[r²SCAN] Pt15B16As (Cm): ΔEf = -0.13 eV atom⁻¹